Relaxed structures from a DFT study of one Kr atom in amorphous ZrSiO4

They can include metastable forms, forms that only their symmetry keeps from distorting, and reference structures, such as a clean host or a free molecule. Many lattices were held, and may come from another functional. Learned potentials proposed many of the starting structures, and made any amorphous part.

A cell of the film with one added Kr (1 Kr, 72 O, 18 Si and 18 Zr atoms), relaxed in r2SCAN+rVV10:
109
Lattice="11.8023 -0.2052 0.0199 -0.2022 11.2894 0.054 0.0179 0.0554 11.0866" pbc="T T T"
O 4.134 4.334 0.1
Si 11.137 9.574 0.087
Zr 6.043 5.518 0.17
O 1.44 5.666 0.312
O 9.573 6.849 0.297
Zr 11.537 3.062 0.413
O 10.576 4.853 0.489
O 3.757 9.222 0.575
O 10.044 1.862 0.746
Zr 8.148 8.276 0.823
O 9.697 9.544 0.828
O 0.389 10.771 0.833
O 1.352 2.052 1.019
Si 8.456 1.593 1.074
O 7.292 6.313 1.525
Si 1.343 0.575 1.68
O 7.884 2.989 1.746
Si 4.08 4.107 1.691
Si 9.994 6.001 1.701
Si 1.273 5.568 1.961
O 4.634 2.656 2.076
O 5.155 5.222 2.137
O 11.602 6.369 2.147
O 2.83 0.065 2.168
O 8.241 0.43 2.178
O 0.308 4.208 2.228
O 2.622 4.42 2.307
O 6.932 8.624 2.477
Zr 3.773 9.415 2.491
O 9.452 7.435 2.614
O 9.397 4.903 2.752
O 2.018 6.786 2.815
O 5.203 10.755 2.887
O 0.531 0.98 3.099
Si 8.343 3.749 3.128
Zr 4.301 1.186 3.298
Zr 6.269 6.584 3.333
O 4.566 7.793 3.46
Zr 0.326 8.071 3.541
O 11.318 9.671 3.531
Zr 7.294 10.39 3.486
Zr 1.352 3.092 3.634
O 7.035 4.408 3.82
O 2.273 9.106 3.893
O 2.866 2.055 4.246
O 9.028 2.706 4.17
Si 9.027 7.793 4.182
O 8.765 9.367 4.298
Si 11.473 11.05 4.349
O 7.734 6.95 4.634
Zr 3.125 6.858 4.698
O 5.747 1.844 4.808
O 11.631 2.828 4.841
O 1.957 4.799 4.772
O 4.862 5.664 4.836
O 10.378 0.562 4.867
O 10.408 7.377 4.963
Si 10.192 2.17 5.18
O 1.014 7.381 5.225
O 4.026 11.13 5.266
Zr 5.75 3.935 5.421
O 6.697 10.85 5.358
O 0.768 11.005 5.486
Si 5.668 0.459 5.741
Zr 2.407 10.018 5.996
Si 1.518 4.883 6.328
O 3.412 8.204 6.291
O 4.266 3.31 6.538
O -0.021 5.329 6.571
O 9.911 2.609 6.705
O 2.564 6.084 6.771
Zr 11.353 7.401 6.831
O 6.947 4.258 6.892
O 1.796 3.547 7.205
O 10.332 9.065 7.268
O 5.604 0.721 7.362
O 1.28 8.622 7.419
Si 2.506 7.521 7.694
O 2.995 10.78 7.737
Si 3.324 3.299 7.82
Zr 10.635 4.027 7.944
O 7.531 6.582 7.897
Kr 0.409 1.157 8.157
Si 7.442 4.967 8.249
Si 4.258 0.474 8.345
O 10.661 6.34 8.463
O 6.364 9.065 8.475
O 8.624 10.938 8.481
O 3.559 1.91 8.645
Si 9.702 9.738 8.591
O 8.88 4.372 8.654
O 3.57 4.575 8.749
O 3.686 7.711 8.839
Si 7.408 7.879 8.83
O 1.498 6.657 8.945
O 8.833 8.504 9.303
O 6.49 4.731 9.524
O 11.709 3.76 9.592
O 4.809 11.025 9.642
Zr 6.962 11.166 9.568
O 10.855 10.125 9.658
Zr 3.068 5.901 10.058
Zr 4.963 8.774 10.174
Zr 11.476 6.381 10.29
O 6.82 7.376 10.3
O 7.7 1.305 10.771
O 4.546 6.901 11.047
O 0.098 8.396 10.99
O 6.797 9.806 10.982

A cell of the film with one added Kr (1 Kr, 72 O, 18 Si and 18 Zr atoms), relaxed in r2SCAN+rVV10:
109
Lattice="11.8023 -0.2052 0.0199 -0.2022 11.2894 0.054 0.0179 0.0554 11.0866" pbc="T T T"
Zr 11.605 2.751 0.127
O 4.202 4.369 0.071
Zr 6.129 5.438 0.161
O 0.019 8.484 0.17
Si 10.989 9.656 0.21
O 1.606 6.045 0.342
O 9.704 6.446 0.42
O 3.828 9.172 0.545
Zr 8.053 8.173 0.835
O 9.974 2.046 0.929
O 9.52 9.489 0.862
O 0.013 10.931 1.098
Si 8.403 1.701 1.154
O 1.37 2.033 1.214
O 7.319 6.27 1.571
Si 4.084 4.12 1.663
Si 1.253 0.543 1.844
O 7.743 3.067 1.811
O 0.311 4.294 1.871
Si 1.304 5.643 1.894
O 4.577 2.631 1.97
Si 9.955 6.131 1.985
O 5.186 5.19 2.145
O 8.195 0.514 2.224
O 2.537 11.251 2.25
O 2.625 4.492 2.268
O 11.571 6.36 2.256
O 6.876 8.597 2.451
Zr 3.767 9.381 2.465
O 9.462 4.81 2.74
O 9.374 7.489 2.717
O 2.004 6.834 2.835
O 5.146 10.769 2.82
Zr 4.191 1.218 3.245
Si 8.291 3.769 3.191
O 0.537 0.989 3.274
Zr 1.204 3.146 3.432
Zr 6.232 6.582 3.367
Zr 7.226 10.414 3.416
O 4.527 7.768 3.461
Zr 0.357 8.1 3.601
O 11.335 9.684 3.734
O 7.059 4.527 3.905
O 2.266 9.118 3.932
O 2.782 2.206 4.1
O 8.88 2.685 4.246
Si 8.96 7.892 4.304
O 8.707 9.46 4.304
Si 11.489 11.073 4.531
O 11.456 2.969 4.625
O 5.675 1.953 4.715
Zr 3.086 6.78 4.702
O 7.65 7.059 4.7
O 1.784 4.815 4.751
O 4.844 5.653 4.841
O 10.364 0.582 4.928
O 10.338 7.436 5.037
O 4.189 -0.046 5.12
Si 10.145 2.19 5.162
O 0.969 7.339 5.257
O 6.645 10.931 5.254
Zr 5.741 3.955 5.493
Si 5.639 0.565 5.636
O 0.806 11.076 5.657
Zr 2.454 10.002 5.964
O 3.414 8.13 6.244
Si 1.379 4.882 6.326
O 4.167 3.477 6.564
O 10.018 2.514 6.721
O 2.52 6.016 6.778
O 6.999 4.227 6.934
O 11.714 5.123 6.864
Zr 11.324 7.539 6.884
O 1.613 3.45 7.134
O 5.649 0.897 7.227
O 10.379 9.283 7.262
O 1.343 8.675 7.39
O 3.345 10.597 7.619
Si 2.52 7.506 7.651
Si 3.15 3.24 7.77
O 7.698 6.552 7.903
Si 4.394 0.482 8.227
Zr 10.867 3.587 8.161
Si 7.652 4.922 8.24
O 3.473 1.802 8.448
O 6.398 8.985 8.476
O 8.626 11.045 8.493
O 9.12 4.37 8.559
O 10.667 6.891 8.6
Si 9.729 9.866 8.614
O 3.751 7.644 8.772
Si 7.505 7.851 8.82
O 3.218 4.396 8.868
O 1.534 6.765 8.939
O 8.846 8.621 9.317
O 11.492 2.133 9.394
O 6.722 4.676 9.55
O 4.982 11.145 9.564
Zr 7.053 11.162 9.696
O 10.804 10.251 9.77
Zr 3.107 5.939 10.035
Kr 1.903 10.962 10.033
Zr 5.013 8.728 10.116
O 11.428 4.537 10.17
Zr 11.586 6.576 10.252
O 6.961 7.295 10.293
O 7.707 1.364 10.837
O 4.681 6.876 10.971
O 6.77 9.73 11.036

A cell of the film with one added Kr (1 Kr, 72 O, 18 Si and 18 Zr atoms), relaxed in r2SCAN+rVV10:
109
Lattice="11.8023 -0.2052 0.0199 -0.2022 11.2894 0.054 0.0179 0.0554 11.0866" pbc="T T T"
Zr 11.617 2.727 0.11
O 0.131 8.446 0.09
Si 11.15 9.645 0.072
Zr 6.162 5.462 0.217
O 4.26 4.313 0.301
Kr 4.693 1.438 0.384
O 1.609 5.99 0.353
O 9.723 6.47 0.394
O 3.908 9.149 0.623
Zr 8.142 8.256 0.803
O 9.683 9.511 0.768
O 0.294 10.96 0.787
O 9.965 2.038 0.896
Si 8.385 1.702 1.06
O 1.468 2.077 1.153
O 7.347 6.336 1.595
O 7.719 3.09 1.717
Si 1.328 0.574 1.751
O 0.282 4.279 1.864
Si 4.108 4.336 1.92
Si 1.274 5.641 1.91
Si 9.942 6.148 1.961
O 8.133 0.536 2.149
O 2.77 0 2.247
O 5.046 5.61 2.17
O 11.563 6.361 2.251
O 2.565 4.529 2.354
O 6.914 8.688 2.426
Zr 3.784 9.453 2.528
O 9.441 4.821 2.699
O 9.38 7.528 2.673
O 4.707 3.127 2.785
O 2.001 6.848 2.839
O 5.15 10.857 2.912
O 0.444 0.992 3.098
Si 8.248 3.792 3.122
Zr 4.189 1.295 3.394
Zr 1.178 3.15 3.448
Zr 6.262 6.712 3.409
Zr 7.226 10.47 3.435
O 11.308 9.686 3.469
O 4.575 7.919 3.621
Zr 0.368 8.108 3.575
O 7.024 4.574 3.831
O 2.242 9.124 3.94
O 2.615 2.032 4.184
O 8.807 2.704 4.196
Si 9.005 7.953 4.264
O 8.758 9.519 4.255
Si 11.395 11.048 4.33
O 11.387 2.972 4.555
Zr 3.093 6.84 4.728
O 7.719 7.12 4.725
O 10.287 0.579 4.758
O 1.798 4.754 4.804
O 5.705 1.843 4.865
O 4.842 5.694 4.872
O 10.395 7.474 4.953
Si 10.086 2.176 5.082
O 0.987 7.338 5.253
O 6.622 10.801 5.331
O 3.936 11.193 5.254
Zr 5.707 3.946 5.423
O 0.651 10.985 5.505
Si 5.62 0.432 5.726
Zr 2.31 9.997 5.981
O 3.372 8.185 6.293
Si 1.429 4.856 6.381
O 4.183 3.38 6.554
O 10.009 2.454 6.656
O -0.07 5.271 6.843
O 2.551 6.024 6.79
Zr 11.309 7.458 6.85
O 6.911 4.248 6.917
O 10.306 9.177 7.188
O 5.584 0.679 7.34
O 1.683 3.471 7.261
O 1.268 8.608 7.426
Si 2.506 7.502 7.688
O 2.953 10.697 7.71
Si 3.238 3.216 7.83
O 7.707 6.522 7.928
Zr 10.827 3.529 8.136
Si 7.605 4.892 8.236
Si 4.24 0.369 8.285
O 9.065 4.285 8.507
O 6.448 8.962 8.469
O 8.654 10.973 8.489
O 3.515 1.792 8.58
O 10.676 6.815 8.578
Si 9.763 9.79 8.571
O 3.717 7.692 8.813
Si 7.539 7.824 8.841
O 3.449 4.382 8.909
O 1.567 6.674 8.953
O 8.898 8.569 9.339
O 11.449 2.096 9.376
O 4.832 10.86 9.518
O 6.718 4.686 9.586
O 10.944 10.172 9.613
Zr 7.013 11.15 9.552
O 11.416 4.493 10.144
Zr 3.133 5.894 10.071
Zr 5.031 8.726 10.127
Zr 11.605 6.531 10.228
O 6.993 7.317 10.332
O 7.735 1.346 10.716
O 4.705 6.832 10.903
O 6.846 9.795 10.97

A cell of the film with one added Kr (1 Kr, 72 O, 18 Si and 18 Zr atoms), relaxed in r2SCAN+rVV10:
109
Lattice="11.8023 -0.2052 0.0199 -0.2022 11.2894 0.054 0.0179 0.0554 11.0866" pbc="T T T"
Zr 11.646 2.719 0.06
O 4.214 4.463 0.07
Zr 6.141 5.61 0.18
O 7.068 9.823 0.182
O 1.633 6.055 0.296
O 9.805 6.361 0.45
O 3.678 9.184 0.494
O 9.775 9.451 0.82
O 0.345 10.909 0.794
O 10.049 2.04 0.966
Zr 8.165 8.264 0.969
Si 8.471 1.723 1.2
O 1.455 2.063 1.155
Si 1.362 0.55 1.733
Si 4.1 4.176 1.655
O 7.367 6.3 1.69
O 0.327 4.299 1.789
O 7.798 3.071 1.863
Si 1.316 5.661 1.85
O 4.578 2.686 2.008
Si 9.986 6.097 2.019
O 5.173 5.281 2.13
O 2.83 0 2.176
O 8.258 0.511 2.254
O 2.634 4.527 2.259
O 11.603 6.332 2.297
Zr 3.764 9.374 2.448
O 6.907 8.613 2.591
O 9.474 7.531 2.703
O 2.018 6.888 2.772
O 9.457 4.838 2.852
O 5.133 10.76 2.931
O 0.542 0.949 3.13
Zr 4.209 1.26 3.28
Zr 1.182 3.129 3.344
Si 8.273 3.781 3.256
Zr 6.26 6.592 3.399
O 4.493 7.747 3.409
Zr 7.239 10.473 3.482
Zr 0.354 8.103 3.588
O 11.326 9.685 3.608
O 6.985 4.474 3.946
O 2.285 9.164 3.96
O 2.732 2.169 4.085
O 8.86 2.678 4.289
Si 8.996 7.881 4.28
O 8.676 9.436 4.382
Si 11.514 11.057 4.419
O 11.453 2.925 4.556
Zr 3.039 6.746 4.631
O 7.814 6.878 4.641
O 1.727 4.793 4.664
O 5.533 2.033 4.828
O 10.399 0.555 4.854
O 4.8 5.673 4.869
O 10.387 7.471 5.001
Si 10.153 2.153 5.133
O 6.946 -0.041 5.209
O 0.96 7.322 5.237
O 3.987 11.225 5.366
Zr 5.675 4.013 5.58
O 0.834 11.03 5.555
Si 5.625 0.65 5.737
Zr 2.449 9.969 6.007
Kr 6.056 8.581 6.108
Si 1.308 4.811 6.242
O 3.275 8.078 6.192
O 10.042 2.452 6.695
O 4.153 3.477 6.73
O 2.473 5.915 6.714
O 11.659 5.069 6.799
Zr 11.258 7.563 6.87
O 1.545 3.366 7.022
O 6.937 4.305 6.998
O 10.342 9.326 7.184
O 5.588 0.847 7.35
O 1.275 8.664 7.387
Si 2.369 7.395 7.56
Si 3.008 3.144 7.793
O 7.576 6.611 8.016
O 3.435 10.297 7.984
Zr 10.817 3.57 8.135
Si 4.334 0.425 8.338
Si 7.604 4.968 8.315
O 3.244 1.621 8.372
O 9.084 4.395 8.535
O 8.595 11.093 8.538
O 10.589 6.867 8.551
O 3.623 7.551 8.62
Si 9.726 9.929 8.553
O 1.457 6.65 8.848
O 6.301 8.951 8.899
O 2.947 4.198 8.994
Si 7.514 7.854 9.036
O 8.868 8.69 9.239
O 11.441 2.091 9.345
O 6.708 4.685 9.638
O 10.908 10.264 9.625
O 4.932 11.235 9.743
Zr 4.459 9.008 9.777
Zr 7.084 11.169 9.859
Zr 3.105 5.889 9.974
O 11.452 4.486 10.099
Zr 11.543 6.523 10.189
O 7.348 7.21 10.509
O 4.772 7.008 10.651
O 7.756 1.445 10.882
O 0.191 8.504 11.041
Si 11.19 9.693 11.126

A cell of the film with one added Kr (1 Kr, 72 O, 18 Si and 18 Zr atoms), relaxed in r2SCAN+rVV10:
109
Lattice="11.8023 -0.2052 0.0199 -0.2022 11.2894 0.054 0.0179 0.0554 11.0866" pbc="T T T"
O 4.115 4.389 0.034
Zr 11.539 2.832 0.098
Zr 5.99 5.501 0.103
O 1.482 6.158 0.305
O 3.733 9.297 0.385
O 9.835 6.595 0.5
Si 11.137 9.494 0.561
O 0.07 11.143 0.716
Zr 8.075 8.156 0.806
O 9.946 2.052 0.913
O 9.566 9.51 0.917
Si 8.38 1.675 1.129
O 1.398 2.137 1.09
O 0.268 8.613 1.261
O 7.296 6.276 1.47
Si 4.029 4.127 1.625
Si 1.242 0.643 1.68
O 7.682 3.006 1.805
O 0.297 4.313 1.757
Si 1.257 5.705 1.871
O 4.492 2.636 1.965
O 2.681 0.001 2.091
O 5.159 5.181 2.087
Si 9.979 6.135 2.056
O 8.167 0.468 2.182
O 2.58 4.55 2.215
Zr 3.659 9.358 2.349
O 6.88 8.584 2.405
O 11.55 6.225 2.514
O 9.382 4.785 2.644
O 2.04 6.921 2.715
O 9.342 7.484 2.751
O 5.045 10.718 2.799
O 0.436 1.054 3.089
Zr 4.125 1.197 3.225
Si 8.233 3.752 3.156
Zr 1.18 3.191 3.347
Zr 6.203 6.588 3.305
O 4.506 7.791 3.351
Zr 0.352 8.258 3.411
Zr 7.157 10.4 3.381
O 11.218 9.786 3.674
O 7.009 4.534 3.854
O 2.259 9.197 3.884
O 2.694 2.167 4.051
O 8.865 2.715 4.228
Si 8.902 7.909 4.326
O 8.629 9.475 4.32
Si 11.671 -0.109 4.378
O 11.45 3.075 4.545
Zr 3.033 6.828 4.609
O 5.577 1.998 4.72
O 1.861 4.828 4.66
O 7.581 7.068 4.679
O 4.799 5.682 4.772
O 10.428 0.721 4.994
O 0.966 7.354 5.102
O 10.271 7.467 5.068
O 4.148 -0.012 5.152
Si 10.153 2.337 5.174
O 6.607 11.007 5.206
Zr 5.678 3.995 5.457
O 0.861 11.14 5.469
Si 5.597 0.608 5.638
Zr 2.431 10.032 5.957
Si 1.472 4.806 6.241
O 3.426 8.157 6.174
O 9.994 2.816 6.692
O 0 5.295 6.696
O 2.529 6.018 6.737
Zr 11.395 7.334 6.749
O 4.308 3.582 6.801
O 7.034 4.229 6.813
O 1.751 3.357 6.946
O 5.627 0.872 7.239
O 1.333 8.641 7.275
O 10.411 8.979 7.448
Si 2.549 7.519 7.568
O 3.302 10.559 7.705
Si 3.145 3.219 7.841
O 7.535 6.552 7.841
Zr 10.646 3.994 8.207
Si 7.422 4.93 8.206
Si 4.394 0.443 8.27
Kr 0.717 0.307 8.401
O 10.65 6.436 8.445
O 3.49 1.774 8.522
O 6.555 9.11 8.459
O 3.775 7.613 8.705
O 8.809 4.358 8.77
Si 7.447 7.81 8.813
O 1.492 6.87 8.911
Si 9.935 9.395 8.908
O 2.876 4.334 8.963
O 9.08 10.748 9.09
O 11.328 2.478 9.299
O 6.326 4.766 9.391
O 8.869 8.247 9.481
O 5.029 11.083 9.566
Zr 7.177 11.098 9.681
Zr 3.014 5.968 10.02
O 11.154 9.068 10.03
Zr 4.96 8.795 10.056
Zr 11.533 6.654 10.177
O 6.764 7.335 10.248
O 11.289 4.717 10.287
O 7.698 1.348 10.799
O 4.527 6.941 11.02
O 6.818 9.738 11.032

A cell of the film with one added Kr (1 Kr, 72 O, 18 Si and 18 Zr atoms), relaxed in r2SCAN+rVV10:
109
Lattice="11.8023 -0.2052 0.0199 -0.2022 11.2894 0.054 0.0179 0.0554 11.0866" pbc="T T T"
Zr 11.597 2.781 0.062
Zr 6.073 5.472 0.111
O 1.524 6.214 0.309
O 3.769 9.256 0.39
O 9.924 6.539 0.536
Si 11.203 9.483 0.594
O 0.097 11.155 0.717
Zr 8.127 8.125 0.847
O 9.98 2.046 0.894
O 9.63 9.464 0.942
O 1.438 2.127 1.129
Si 8.422 1.665 1.17
O 0.344 8.641 1.332
O 7.356 6.251 1.503
Si 4.082 4.128 1.595
Si 1.28 0.62 1.694
O 0.356 4.331 1.68
O 7.723 3.008 1.825
O 4.53 2.626 1.904
Si 1.304 5.724 1.865
O 2.727 -0.022 2.054
O 5.203 5.173 2.087
Si 10.042 6.11 2.101
O 8.22 0.471 2.243
O 2.633 4.561 2.177
O 6.939 8.558 2.448
Zr 3.675 9.337 2.353
O 11.609 6.202 2.569
O 9.408 4.785 2.704
O 2.095 6.925 2.725
O 9.406 7.477 2.776
O 5.079 10.702 2.76
O 0.514 1.017 3.117
Zr 4.161 1.186 3.156
Si 8.241 3.761 3.183
Zr 1.259 3.19 3.273
Zr 6.241 6.571 3.33
O 4.551 7.798 3.378
Zr 0.379 8.263 3.441
Zr 7.166 10.387 3.407
O 11.224 9.783 3.707
O 7.003 4.517 3.878
O 2.259 9.211 3.88
O 2.754 2.173 4.014
O 8.856 2.729 4.27
O 11.456 3.133 4.34
Si 8.936 7.906 4.347
Si 11.689 -0.112 4.4
O 8.633 9.468 4.368
O 1.928 4.824 4.648
Zr 3.078 6.843 4.622
O 5.559 1.972 4.694
O 7.634 7.034 4.692
O 4.826 5.672 4.793
O 10.45 0.768 4.944
Si 10.237 2.391 5.077
O 1.016 7.364 5.127
O 10.307 7.486 5.097
O 3.873 11.233 5.125
O 6.512 10.949 5.213
Zr 5.66 3.967 5.486
Si 5.494 0.574 5.599
O 0.801 11.139 5.571
Zr 2.394 10.034 5.976
Si 1.542 4.827 6.226
O 3.451 8.183 6.192
O 10.249 2.905 6.585
O 0.081 5.346 6.681
O 2.607 6.019 6.738
O 7.039 4.228 6.817
Zr 11.429 7.344 6.771
O 4.303 3.563 6.852
O 1.749 3.377 6.961
O 5.393 0.902 7.162
O 1.352 8.627 7.303
Kr 8.211 1.233 7.381
O 10.458 9.01 7.514
Si 2.589 7.522 7.577
O 3.127 10.615 7.75
Si 3.125 3.21 7.89
O 7.655 6.514 7.87
Zr 10.823 3.96 8.181
Si 7.542 4.885 8.198
Si 4.307 0.44 8.297
O 10.698 6.417 8.449
O 6.675 9.077 8.5
O 3.424 1.78 8.621
O 8.947 4.265 8.657
O 3.818 7.616 8.713
O 1.537 6.859 8.912
Si 7.552 7.766 8.851
O 2.855 4.344 8.994
Si 10.018 9.362 8.999
O 11.47 2.38 9.263
O 9.186 10.69 9.333
O 6.512 4.705 9.44
O 8.968 8.185 9.549
O 5.061 11.041 9.498
Zr 7.238 11.054 9.76
Zr 3.058 5.983 10.032
Zr 5.028 8.766 10.082
O 11.276 9.049 10.067
O 11.392 4.662 10.236
Zr 11.576 6.618 10.173
O 6.846 7.288 10.27
O 7.698 1.313 10.869
O 4.602 6.919 11.016
O 4.208 4.444 11.092
O 6.816 9.675 11.094
